Computed values

DFT-r2SCAN gives Y2Rh3Ga5 (space group Ibam) an ε″ (interband, 3 eV) of 12 and an ε″ (interband, 5 eV) of 8.7.
DFT-r2SCAN predicts that BaAu2GaAl (space group P4/nmm) has a product of resistivity and electron mean free path along the least favourable axis of 35.3 ×10⁻¹⁶ Ω m².
DFT-r2SCAN predicts that Fr2Tl3Pb (space group C2/c, no. 15) has a Fermi-level density of states of 0.39 per eV per atom.
DFT-r2SCAN gives Y2Rh2Cu (space group Immm) an ε_1 at 633 nm of 2.1 and an imaginary part of the dielectric function at 633 nm of 16.
DFT-r2SCAN predicts that La3Cu2Al7 (space group R-3m, no. 166) has a volume per atom of 20.0 Å³/atom.
DFT-r2SCAN gives Ba4MgTa10O30 (space group Imm2) an electron effective mass of 0.63 mₑ.
DFT-r2SCAN predicts that PuNi3-type GdFe3 has an elastic stiffness C11 of 170 GPa, an elastic stiffness C12 of 68.7 GPa, an elastic stiffness C13 of 63.5 GPa, an elastic stiffness C33 of 200 GPa, an elastic stiffness C44 of 49.0 GPa and an elastic stiffness C14 of 6.4 GPa.
DFT-r2SCAN predicts that ErCo12B6 (space group R-3m, no. 166) has a B-site V_zz of 0.74 ×10²¹ V/m², an asymmetry parameter η of the B EFG tensor of 0.67, a magnitude of e²qQ/h at the B site of 0.727 MHz and a maximum boron nuclear quadrupole resonance (NQR) frequency of 0.390 MHz.
r2SCAN+U gives TlZnCrF6 (space group P312, no. 149) a valence-band effective DOS at 300 K of 1.7e+20 cm⁻³, a spacing between the uppermost valence band and the next one of like spin of 0.19 eV and an energy offset to the valence-band maximum of the other spin channel of 0.68 eV.
DFT-r2SCAN predicts that HfCrGe (space group I4/mmm, no. 139) has a nearest-neighbour bond length d(Cr–Ge) of 2.62 angstrom and a nearest-neighbour bond length d(Hf–Ge) of 2.75 angstrom.
DFT-r2SCAN predicts that FeCo2 (space group I4/mmm, no. 139) has a product of resistivity and electron mean free path along the least favourable axis of 10.8 ×10⁻¹⁶ Ω m² and a transport spin polarisation of 48 %.
DFT-r2SCAN predicts that Ti3GaB4 (space group Pmmm, no. 47) has an elastic stiffness C44 of 205 GPa, an elastic stiffness C55 of 205 GPa and an elastic stiffness C66 of 220 GPa.
DFT-r2SCAN gives La3RhAl3Ge2 (space group P-62m) a mean Bader effective charge Q_B of La of 1.37 e, a mean Bader effective charge Q_B of Rh of -2.60 e, a mean Bader effective charge Q_B of Al of 0.64 e and a mean Bader effective charge Q_B of Ge of -1.72 e.
DFT-r2SCAN predicts that Pd2ZnIn2 (space group Immm, no. 71) has a compression modulus of 109 GPa.
DFT-r2SCAN predicts that the 99Ru Mössbauer spectrum of CoRuTe4 (space group P21/c, no. 14) has a δ(Ru) relative to metallic Ru of -0.59 mm/s, an e²qQ for Ru of -0.37 mm/s, a Ru-site V_zz of -4.82 ×10²¹ V/m² and an asymmetry parameter η of the Ru EFG tensor of 0.40.
r2SCAN+SOC gives SrPb2S3 (space group Immm, no. 71) a magnitude of the valence-band spin splitting of 0.00 meV, a VB spin-splitting coefficient α of 0.00 eV Å, a SOC-induced conduction-band spin splitting of 0.00 meV and a k-linear conduction-band spin-splitting coefficient of 0.00 eV Å.
DFT-r2SCAN gives MgAgGa3 (space group P21/m, no. 11) a Drude plasma energy ħΩ_p of 6.13 eV, an rms Fermi velocity ⟨v_F²⟩^(1/2) of 9.86 ×10⁵ m/s, an interconnect figure of merit ρλ of 14.0 ×10⁻¹⁶ Ω m², a minimum plasma frequency of 5.53 eV, a highest plasma frequency ω_p in any direction of 6.52 eV and a ρ_0λ along the best axis of 12.8 ×10⁻¹⁶ Ω m².
DFT-HSE06 predicts that Li4HfRuO6 (space group C2) has a calculated minimum direct band gap of 1.76 eV.
DFT-r2SCAN gives AuZnIn2 (space group Amm2, no. 38) a Zn-site V_zz of 4.77 ×10²¹ V/m², an asymmetry parameter η of the Zn EFG tensor of 0.02, a magnitude of e²qQ/h at the Zn site of 14.1 MHz and a maximum zinc nuclear quadrupole resonance (NQR) frequency of 4.22 MHz.
DFT-r2SCAN predicts that BaMnS3 (space group C2/c, no. 15) has an average volume of barium atoms by Bader partitioning of 26.2 Å3, an average volume of manganese atoms by Bader partitioning of 8.9 Å3 and an average volume of sulfur atoms by Bader partitioning of 25.7 Å3.
DFT-r2SCAN gives PrCdAsO (space group P4/nmm) a formation energy of -1.90 eV/atom.
r2SCAN+rVV10 predicts that NaBa2AcTe4 (space group P2/m, no. 10) has a formation energy of -1.85 eV/atom.
DFT-r2SCAN predicts that BaMg3Rh2 (space group Cmcm, no. 63) has an unscreened plasma energy of the conduction electrons of 2.90 eV, an unscreened plasma energy (minimum over polarisation directions) of 2.55 eV, a lowest plasmon energy ħω_pl of 9.39 eV, a plasmonic quality factor −ε_1/ε_2 at 633 nm of 0.32, a total solar absorptance of an opaque surface of 41 % and a visible light transmittance of a 10 nm film of 30 %.
r2SCAN+U shifted to the HSE06 gap gives NiV5(PO4)6 (space group P1) a calculated absorption onset energy minus bandgap of 0.01 eV, a threshold energy for direct absorption of 10 per micrometer of 0.70 eV, a direct-transition absorption coefficient α(589 nm) of 0.81 per μm and an ideal PCE at 0.5 μm absorber thickness (direct transitions only) of 15.0 %.
DFT-r2SCAN gives Ti2MoPt (space group Fm-3m) a position of the reflectivity dip of 690 nm and a reflectance at the dip of 56 %.
DFT-r2SCAN predicts that Nb3Pt4Al2 (space group C2/m, no. 12) has a compression modulus of 223 GPa.
DFT-r2SCAN gives Zr5TiN6 (space group C2/m) an average volume of zirconium atoms by Bader partitioning of 11.3 Å3, an average volume of titanium atoms by Bader partitioning of 8.7 Å3 and an average volume of nitrogen atoms by Bader partitioning of 12.5 Å3.
DFT-r2SCAN gives Tl2RuCl2F4 (space group P-1, no. 2) a formation energy of -1.72 eV/atom.
r2SCAN+rVV10 predicts that Pb2Zr3S8 (space group C2/m, no. 12) has a volume per atom of 25.2 Å³/atom.
DFT-r2SCAN gives Zr6MoZn5 (space group Cmmm, no. 65) a product of resistivity and electron mean free path along the least favourable axis of 34.5 ×10⁻¹⁶ Ω m².
DFT-r2SCAN gives CrNi2Ir (space group I-4m2, no. 119) a position of the reflectivity dip of 460 nm and a reflectance at the dip of 61 %.
DFT-r2SCAN predicts that NiPt2Cu4 (space group P1, no. 1) has an average volume of nickel atoms by Bader partitioning of 11.0 Å3, an average volume of platinum atoms by Bader partitioning of 16.8 Å3 and an average volume of copper atoms by Bader partitioning of 10.9 Å3.